Simulation summary

## aluminum on the gallium site with added hydrogen near the interface of a-Al2O3 on a-InGaZnO4, 0.4 Å into the amorphous InGaZnO4 from interface 1
HSE06 results
remark: one site in one model; not checked against measurements
energy required to remove the H atom to a free atom, with the Fermi level at the VBM of amorphous InGaZnO4: 5.99 eV
energy gain on capture of a free H atom (positive if bound), Fermi level at the centre of the a-InGaZnO4 gap: 4.68 eV
energy required to remove the H atom to a free atom, with the Fermi level at the CBM of amorphous InGaZnO4: 3.37 eV

## H-decorated O vacancy near the interface of amorphous SiO2 on amorphous InGaZnO4 (interface model 2), 0.4 Å into the amorphous SiO2 from interface 1
HISS results
remark: one site in one model; includes a wider rearrangement of the stack; the passivant doesn't stay bonded at the defect; an unsure charge correction; its depth differs with its charge; not checked against measurements
energy required to remove the H atom to a free atom, with the Fermi level at the VBM of amorphous InGaZnO4: 6.73 eV
energy gain on capture of a free H atom (positive if bound), Fermi level at the centre of the a-InGaZnO4 gap: 4.95 eV

## C dangling bond (backed by three C, a C on a Si site of the top layer) with added H near the interface of SiO2 on the polar faces of 4H-SiC (model 4), 1.1 Å into the 4H-SiC from interface 1, the Si face, (0001), of 4H-SiC against SiO2
HSE06 results
remark: one site in one model; a lower structure may be missing; this method missed its lab check
H binding energy at fixed charge state q = 0 (free-atom reference, positive = bound): 4.08 eV
binding energy relative to an isolated H atom (positive if bound) with the Fermi level at the 4H-SiC valence band maximum: 2.60 eV
H removal energy referenced to the free atom at EF = (Ec + Ev)/2 of 4H-SiC (positive if bound): 4.08 eV
energy released on binding a free H atom with the Fermi level at the bottom of the 4H-SiC conduction band: 4.08 eV

## N DB (two Si backbonds) + H near the Si3N4/Si(001) interface, 0.1 Å into the Si from interface 2
r²SCAN results
remark: one site in one model; a lower structure may be missing; the same calculation in HSE06 missed its lab check
binding energy Eb with respect to a free H atom (EF at the Si VBM, Eb > 0 if bound): 4.01 eV
binding energy Eb with respect to a free H atom (EF at Si mid-gap, Eb > 0 if bound): 3.63 eV
dissociation energy to release a free H atom with the Fermi level at the CBM of Si (positive if bound): 3.25 eV

## W on In's site with added H near the interface of amorphous Al2O3 on amorphous In3GaZn2O8, 6.5 Å into the amorphous In3GaZn2O8 from interface 1
HSE06 results
remark: one site in one model; not checked against measurements
H binding energy at fixed charge state q = +3 (free-atom reference, positive = bound): 2.61 eV
energy required to remove the H atom to a free atom, with the Fermi level at the VBM of amorphous In3GaZn2O8: 4.56 eV
energy gain on capture of a free H atom (positive if bound), Fermi level at the centre of the a-In3GaZn2O8 gap: 3.43 eV
energy required to remove the H atom to a free atom, with the Fermi level at the CBM of amorphous In3GaZn2O8: 2.61 eV

## near-interface Ga vacancy with added H in an amorphous HfO2/amorphous InGa3Zn2O8 stack, 3.0 Å into the amorphous InGa3Zn2O8 from interface 1
r²SCAN results
remark: one site in one model; includes a wider rearrangement of the stack; the passivant doesn't stay bonded at the defect; its depth differs with its charge; not checked against measurements
energy gain on capture of a free H atom (positive if bound), Fermi level at the centre of the a-InGa3Zn2O8 gap: 4.21 eV

## Ge dangling bond (backed by two Si and one Ge) with added H near the interface of SiO2 on relaxed Si0.75Ge0.25(001), 0.9 Å into the Si0.75Ge0.25 from interface 1
HISS results
remark: one site in one model; a lower structure may be missing; the same calculation in HSE06 missed its lab check
H binding energy at fixed charge state q = 0 (free-atom reference, positive = bound): 3.34 eV
binding energy (BE) relative to gas-phase atomic H (EF − E_VBM = 0 in Si0.75Ge0.25, positive means bound): 3.34 eV
H binding energy Eb (free-atom reference, positive if bound, EF at Si0.75Ge0.25 midgap): 3.34 eV
energy released on binding a free H atom with the Fermi level at the bottom of the Si0.75Ge0.25 conduction band: 2.86 eV

## N on Si's site with added H near the interface of SiO2 on Si(001), 2.8 Å into the Si from interface 1
HSE06 results
remark: one site in one model; includes a wider rearrangement of the stack; not checked against measurements
H binding energy at fixed charge state q = 0 (free-atom reference, positive = bound): 3.16 eV
binding energy Eb with respect to a free H atom (EF at the Si VBM, Eb > 0 if bound): 3.09 eV
binding energy Eb with respect to a free H atom (EF at Si mid-gap, Eb > 0 if bound): 3.15 eV
dissociation energy to release a free H atom with the Fermi level at the CBM of Si (positive if bound): 2.59 eV

## nitrogen on the oxygen site with added hydrogen near the interface of a-HfO2 on a-In3GaZn2O8, 6.4 Å into the amorphous In3GaZn2O8 from interface 1
HSE06 results
remark: one site in one model; not checked against measurements
H binding energy at fixed charge state q = 0 (free-atom reference, positive = bound): 4.21 eV
energy required to remove the H atom to a free atom, with the Fermi level at the CBM of amorphous In3GaZn2O8: 3.68 eV

## germanium on the zinc site with added hydrogen near the interface of a-HfO2 on a-InGaZn4O7, 2.3 Å into the amorphous InGaZn4O7 from interface 1
HSE06 results
remark: one site in one model; not checked against measurements
energy required to remove the H atom to a free atom, with the Fermi level at the VBM of amorphous InGaZn4O7: 5.50 eV
energy gain on capture of a free H atom (positive if bound), Fermi level at the centre of the a-InGaZn4O7 gap: 4.26 eV
energy required to remove the H atom to a free atom, with the Fermi level at the CBM of amorphous InGaZn4O7: 3.02 eV

## O vacancy with added H near the amorphous HfO2/amorphous InGaZnO4 interface, 5.7 Å into the amorphous HfO2 from interface 1
HSE06 results
remark: one site in one model; a lower structure may be missing; the passivant doesn't stay bonded at the defect; includes a wider rearrangement of the stack; not checked against measurements
energy required to remove the H atom to a free atom, with the Fermi level at the VBM of amorphous InGaZnO4: 5.90 eV
energy gain on capture of a free H atom (positive if bound), Fermi level at the centre of the a-InGaZnO4 gap: 4.59 eV
energy required to remove the H atom to a free atom, with the Fermi level at the CBM of amorphous InGaZnO4: 3.28 eV

## Ge on Zn's site with added H near the interface of amorphous Al2O3 on amorphous InGaZn4O7, 2.3 Å into the amorphous InGaZn4O7 from interface 1
HISS results
remark: one site in one model; includes a wider rearrangement of the stack; not checked against measurements
H binding energy at fixed charge state q = +2 (free-atom reference, positive = bound): 1.05 eV
energy required to remove the H atom to a free atom, with the Fermi level at the CBM of amorphous InGaZn4O7: 2.64 eV